Calculations on Hf3C2N [#164] (+5.4% shear, axes [0001] and [1-100]) with MS-B86bl yield a D(E) averaged from about 0.2 eV below to about 0.2 eV above EF of 0.153 states/eV per atom, a strain energy of 22.62 meV/atom and a shear stress σs of 11.24 GPa.
Calculations on Sn2AsTe [#166] with PBEsol yield a D(E) averaged from about 0.2 eV below to about 0.2 eV above EF of 0.564 states/eV per atom.
With r2SCAN, we obtain for Nb2W3Mo4 [#164] (-1% (0001) biaxial strain) a D(E) averaged from about 0.2 eV below to about 0.2 eV above EF of 0.425 states/eV per atom, a strain energy of 4.121 meV/atom and a ⟨σ∥⟩ (tension positive) of -4.029 GPa.
Calculations on Cu2AgZn [#6] with PBEsol yield a D(E) averaged from about 0.2 eV below to about 0.2 eV above EF of 0.259 states/eV per atom, a G_Hill of 41.75 GPa, a polycrystalline Young's modulus (Hill) of 113.7 GPa, a ħω_p (directional average) of 7.821 eV, a direction-averaged ρλ of 9.213 10⁻¹⁶ Ω m² and a Poisson's ratio from the Hill-averaged bulk and shear moduli of 0.362.